First-principles data

InAl2As2P [Cm] was studied in HSE06 hybrid DFT, where its volume per atom equals 24 Å³ per atom.

Within DFT (PBEsol), SrLaAgAl [F-43m] is found to have an incompressibility of 45 GPa.

SnInCo2Fe8 [I4/mmm] was studied in r2SCAN meta-GGA, where its formation energy from the elements equals 0.1 eV/atom.

CoCuGa2 [I-4m2] was studied in DFT (PBEsol), where its calculated Eg equals 0.0 eV.

PtNi2CrN [P4/mmm] was studied in HSE06 hybrid DFT, where its net magnetic moment μ equals 1.0 μ_B/atom.

PtV5 [Cmmm] was studied in PET-MAD-S 1.6 (machine-learned potential), where its GH equals 57.19 GPa, its aggregate Young's modulus Y (VRH) equals 155.6 GPa, its VRH Poisson's ratio equals 0.360, its polycrystalline P-wave velocity equals 5.338 km/s, its vt (polycrystal) equals 2.494 km/s and its Debye temperature (elastic) equals 350.8 K.

Within r2SCAN meta-GGA, Pb2Y5O12 [C2/m] (same cell size and shape as Y5Ge2O12) is found to have a mean nearest-neighbour (NN) spacing of 2.144 Å and a ⟨d⟩ from the Pb site to its 6 NNs of 2.093 Å.

Within DFT (PBEsol), In3AgSb2Te2 [P-4m2] (+3% (001) biaxial strain, out-of-plane dimension fixed) is found to have a ΔE vs. the undeformed cell of 16.72 meV/atom and a mean in-plane stress (negative in compression) of 2.457 GPa.

CaSrNCl [R3m] was studied in HLE17 (remark: doubtful), where its reciprocal of the direction-averaged inverse hole effective mass equals 3.458 m₀.

Within MACE-MPA-0 (machine-learned potential), GaAl3N2Bi2 [Cmm2] (remark: doubtful: it relaxed to a cell whose proportions differ from the given one's by over 8%; without LO-TO splitting) is found to have a highest phonon wavenumber at q = 0 (without LO–TO splitting) of 663 cm-1.

Within DFT (PBEsol), rock-salt MgSe [Fm-3m] (+2.4% uniaxial strain along [001]) is found to have a ΔE vs. the undeformed cell of 3.323 meV/atom and a uniaxial stress (tension positive) of 2.424 GPa.

Within optB88-vdW, Ga3Al2P3Se3 [Pm] is found to have a me* of 0.24 m₀.